HSE06 hybrid DFT run on wurtzite gallium nitride, H interstitial paired with the N self-interstitial, charge +1, spin 1/2, about C1 symmetry, nucleus: Ga with 4 N at 1.95 to 1.97 Å, 2.91 Å from the atom with the most spin finished: quadrupole coupling eQVzz/h of ⁶⁹Ga = -4.03 MHz, field-gradient asymmetry η = 0.44, net spin on the atom (in its Voronoi cell) = 0.002 electrons, net s spin on the atom (in its PAW sphere) = -0.001 electrons, net p spin on the atom (in its PAW sphere) = -0.001 electrons, net d spin on the atom (in its PAW sphere) = 0.001 electrons
r²SCAN+rVV10 run on SiMe3(NHSiMe3) adsorbed on W(110), with half a layer of O in threefold hollows (2×1), molecularly adsorbed at 0.88 per nm² finished: deformation energy of the surface = 0.01 eV, deformation energy of the adsorbate = 0.03 eV, interaction energy of the deformed adsorbate and surface = -0.88 eV, nonlocal dispersion term of the adsorption energy = -0.66 eV
detailed balance with unit sticking on r²SCAN+rVV10//rev-vdW-DF2 run on CF4* on Ir(211) (remark: the same calculation in rev-vdW-DF2 missed its lab check on binding energies) finished: log10 of the desorption rate constant in s⁻¹ (200 °C) = 12.1, log10 of the desorption rate constant in s⁻¹ (300 °C) = 12.4, log10 of the desorption rate constant in s⁻¹ (400 °C) = 12.6
rev-vdW-DF2 run on SiHI2 on Si-terminated TaSi2(10-12) (remark: this method missed its lab check; some starts fell apart, so it may be short-lived) finished: formation energy (against HI(g), SiH4(g) and H2(g)) = -2.60 eV
harmonic transition-state theory on RPBE//rev-vdW-DF2 run on MoOCl4* → MoOCl3* + Cl* on Mo(110) precovered with 23.2 B/nm², 1.12 nm² of surface per periodic cell finished: log10 of the backward rate constant in s⁻¹ (300 °C, per site at unit coverages) = -1.7, log10 of the reaction probability per collision from the gas (300 °C) = -2.7
ωB97M-V/SMD//B3LYP-D4 run on first intermediate in the aqueous cleavage of the Si-O bond of Si(OSiH3)(OH)2-OSiH3 (a cluster model of SiO2) by two HF, 3 further explicit waters, etchant at 1 mol/L, its parts already together, associative path; at this point: adduct finished: Si-O Wiberg bond order (bond to the leaving group) = 0.51, intrinsic atomic orbital charge on the central Si = 1.91 e, intrinsic atomic orbital charge on the leaving O = -0.98 e, Si-F Wiberg bond order (new bond) = 0.48
r²SCAN+rVV10 run on Si2Cl6/α-quartz SiO2(0001) (bare, Si–O–Si-terminated), molecularly adsorbed at 0.70 per nm² finished: shortest nonbonded distance from adsorbate Cl to surface O = 3.29 Å, largest change in Si-Si bond length on adsorption = 0.029 Å, largest change in Si-Cl bond length on adsorption = 0.005 Å
PBE0-D3(BJ)//ωB97X-D3(BJ) run on dissociative electron attachment to gas-phase RuClBr yielding Cl⁻ and RuBr (remark: not checked against measurements) finished: thermochemical threshold energy at 0 K = 0.39 eV
LAK on r²SCAN geometries run on amorphous In-Ga-Zn oxide (In:Ga:Zn = 2:1:2), O atom (bonded to 3 In at 2.03 to 2.36 Å), defect-free, quenched sample 4 (remark: such values missed their lab check; a learned potential made the glass) finished: quadrupole coupling C_Q of ¹⁷O = 4.54 MHz
ωB97X-D3(BJ) run on the transition state of the gas-phase reaction WCl5 + Si(OCH3)(OSiH3)3 → W(OSi(OSiH3)3)Cl4 + CH3Cl, doublet path, step 2 of 2; second reactant: a molecular model of a methoxy group; surface modeled: silica finished: magnitude of the imaginary frequency = 496 cm-1, W-C distance (additional bond between the two reactants) = 3.95 Å, W-C Mayer bond order (additional bond between the two reactants) = 0.14, total Hirshfeld charge on the first reactant's atoms = 0.09 e, net spin population on the first reactant's atoms = 0.24
LDA on r²SCAN+rVV10 geometries run on hexagonal wurtzite GaN(0001) slab between the Nb-terminated (111) surfaces of two NbN electrodes shorted together, 8-cation-layer monodomain film, rock-salt NbN electrodes strained to match it (remark: the same calculation in r2SCAN+rVV10 missed its lab check; an interface reacted; a band edge is near the Fermi level in r2SCAN+rVV10, so carriers may spill into the film; includes any change in the interface's bonding) finished: change in the electron barrier on polarization switching (pointing away from the electrode minus toward it) = 0.55 eV
ωB97X-D3(BJ) run on gaseous Y(EtCp), name: (ethylcyclopentadienyl)yttrium (remark: a ground state's spin is unsure) finished: Hirshfeld charge on the Y atom = 0.13 e, Hirshfeld charge on the ethylcyclopentadienyl ligand = -0.13 e
one-shot HSE06 on r²SCAN+rVV10 orbitals and geometries run on a free-standing (001) film of 6 cation layers cut from monoclinic (P21/c) ZrO2, at -1.5% biaxial strain, bare (remark: not checked against measurements) finished: surface energy (mean of both faces, relative to the equally strained crystal) = 1.4 J/m², energy relative to the bulk monoclinic (P21/c) phase without strain = 398.2 meV per cation, energy of the equally strained crystal that it was cut from relative to the bulk monoclinic (P21/c) phase without strain = 14.6 meV per cation
ωB97X-D3(BJ) run on gaseous TiH2, name: titanium dihydride finished: zero-point energy = 0.230 eV
HSE06 on r²SCAN+rVV10 geometries run on unsupported 6-cation-layer (001) slab cleaved from ferroelectric o-HfO2 (Pca21), polar along c, 1 N_O (positive face) and 1 F_O (negative face) per 26 Å² surface cell (remark: not checked against measurements; the k-mesh can miss a band edge) finished: electron affinity (from the bulk band edge, polarization's positive face) = 2.01 eV, electron affinity (from the bulk band edge, polarization's negative face) = 2.30 eV
harmonic transition-state theory on RPBE//rev-vdW-DF2 run on the reaction CH2CHCHO* → CHCHCHO* + H* on Cu(111) (remark: the reactant is unbound in this method, so this means little) finished: log10 of the forward rate constant in s⁻¹ (200 °C) = 2.6, log10 of the forward rate constant in s⁻¹ (300 °C) = 4.5, log10 of the forward rate constant in s⁻¹ (400 °C) = 5.9
r²SCAN+rVV10 run on bare ZrN(100), etch step *NH + HCl(g) → Cl (on 1 Zr) + *NH-H (HCl splitting its H-Cl bond; once the site has reacted with 1 HCl), 1.36 nm² cell (remark: not checked against measurements; a barrierless path may exist) finished: activation barrier (from the adsorbed state) = 0.41 eV, transition-state energy (relative to the separated reactants) = -0.31 eV, reverse barrier = 1.98 eV
harmonic transition-state theory on rev-vdW-DF2 run on reaction Ti(cyclo[CCHCHCHCHCH])* → Ti* + cyclo[CCHCHCHCHCH]* on Si-terminated C49-TiSi2(021) (axes a < c < b) (remark: this method missed its lab check on barriers) finished: log10 of the forward rate constant in s⁻¹ (200 °C) = -8.2, log10 of the forward rate constant in s⁻¹ (300 °C) = -4.5, log10 of the forward rate constant in s⁻¹ (400 °C) = -1.8, log10 of the backward rate constant in s⁻¹ (300 °C, per site at unit coverages) = 2.7
ωB97M-V//PBE0-D3(BJ) run on gas-phase reaction Cu(acnac) → Cu + acnac, acnac: 4-methylamino-3-penten-2-onato (remark: not checked against measurements) finished: bond dissociation enthalpy at 298 K = 334.3 kJ/mol, Gibbs energy of reaction at 298 K and 1 bar = 289 kJ/mol, Gibbs energy of reaction at 500 K and 1 bar = 259 kJ/mol, Gibbs energy of reaction at 700 K and 1 bar = 230 kJ/mol
RPBE//rev-vdW-DF2 run on the reaction SiHCl3* → SiHCl2* + Cl* on Ru(0001) (remark: it probably has a faster way to split; the saddle is mainly another motion than the bond's breaking; further bonds break past the saddle; the reactant is unbound in this method, so this means little) finished: activation barrier from the adsorbed reactant = 0.26 eV
detailed balance with unit sticking on r²SCAN+rVV10//rev-vdW-DF2 run on Al(CH3)3 adsorbed on Al/Sc-terminated Al3Sc(111) (remark: the same calculation in rev-vdW-DF2 missed its lab check on binding energies) finished: log10 of the desorption rate constant in s⁻¹ (200 °C) = 5.9, log10 of the desorption rate constant in s⁻¹ (300 °C) = 7.9, log10 of the desorption rate constant in s⁻¹ (400 °C) = 9.3
r²SCAN+rVV10 run on BPSG with an atomic ratio B:P:Si = 3:2:14 (modeled as Si28B6P4O75), reaction B-O + HCl → B-Cl + H-O of one molecule with one B-O bond, one site chosen for a low-lying TS, bond length 1.37 Å, attacked B neighbors: 3 O, leaving O neighbors: 1 B + 1 Si, B–O–Si angle: 118° (remark: the glass is a bond-switching model; the attacked bond doesn't fully break) finished: theoretical gap of the cell at Γ (at the transition state) = 5.33 eV, theoretical gap of the cell at Γ (in the product) = 5.28 eV
LAK on r²SCAN geometries run on amorphous In-Ga-Zn oxide (In:Ga:Zn = 4:2:3), In atom (bonded to 6 O; 3.17 Å from the defect) at interstitial H (charge -1; as a hydroxyl; nearest metals In at 2.6 Å, In at 2.8 Å, Zn at 2.8 Å, In at 2.9 Å and Zn at 3.0 Å) (remark: such values missed their lab check, which had only other elements; a learned potential made the glass; it may ionize in a larger cell; metals trap two of the electrons, and in HSE06 such forms are almost never as stable as charge +1) finished: quadrupole coupling C_Q of ¹¹⁵In = 241 MHz
PBEsol on HSE06 geometries run on c-silicon, Rh substitutional, charge 0, spin 1/2, about C3v symmetry, nucleus: Si with 4 Si at 2.34 to 2.35 Å, 2.34 Å from the atom with the most spin, mean of 3 alike (remark: sensitive to the k-mesh) finished: net spin on the atom (in its Voronoi cell) = 0.016 electrons